r2SCAN run on Ca₃SiO (Imma), +2% [100] uniaxial strain, lateral dimensions fixed finished: E_strained − E_unstrained = 3.218 meV per atom, axial stress under uniaxial loading (tensile positive) = 2.596 GPa